Calculated properties

| crystal | system | theory | remark | result |
|---|---|---|---|---|
| conversion of adsorbed CH3C(CH)(CH3)NH2 and adsorbed oxygen into adsorbed CH3C(C)(CH3)NH2 and adsorbed OH on Ru(0001) | - | rev-vdW-DF2 | not checked against measurements | energy of reaction with all species adsorbed separately 0.17 eV |
| the reaction chain-C6* → CCCC* + C2* on Rh(211) | chain-C6: a chain of bare carbon atoms | optB88-vdW//rev-vdW-DF2 | not checked against measurements | energy of reaction with all species adsorbed separately -0.67 eV |
| F-terminated Si(100)-(2×1), one F per dimer atom | etch step (*Si)SiF3 + F(g) → *Si• + SiF4(g) (F• breaking the last Si-Si back bond; once the site has reacted with 2 F2; Ge in place of one of the site's Si neighbours), in-plane supercell area: 1.18 nm2 | HSE06-D3(BJ)//r2SCAN+rVV10 | not checked against measurements | energy change of reaction, separated reactants to products after desorption -4.11 eV |
| decomposition of chemisorbed or physisorbed Al(CH3)3Cl to surface-bound Al(CH3)3 and Cl on Al/Ni-terminated NiAl(110) | - | RPBE//rev-vdW-DF2 | this method puts whole depositions too far uphill | energy of reaction with all species adsorbed separately 0.11 eV |
| the reaction H2O* + O* → 2 OH* on Si-terminated NiSi2(111) | - | RPBE//rev-vdW-DF2 | not checked against measurements | energy of reaction with all species adsorbed separately -1.89 eV |
| amorphous HfO2 with 6.7 OH per nm² | reaction O-H* + Hf(MeCp)2Me2 → O-Hf(MeCp)Me2* + MeCpH (Hf(MeCp)2Me2 = dimethylbis(methylcyclopentadienyl)hafnium) at a full inhibitor layer of butanethiol (bound by BuSH + OH* → C4H9S* + H2O; 3.3 per nm²), less one molecule per cell,, 1.19 nm² cell | optB88-vdW//r2SCAN+rVV10 | not checked against measurements; one patch of a glass that a learned potential made | reaction energy from the separated reactants to the adsorbed products -1.35 eV |
| bare W(110) slab | reaction AlMe3 → AlMe2* + Me* (AlMe3 = trimethylaluminium), 1.13 nm² periodic slab model | optB88-vdW//r2SCAN+rVV10 | not checked against measurements; other bonds change too | annealed-surface reaction energy, separated reactants to adsorbed products -2.52 eV |
| the reaction NH2N* → NH2* + N* on Mo(111) | - | r2SCAN+rVV10//rev-vdW-DF2 | not checked against measurements | energy of reaction with all species adsorbed separately -2.18 eV |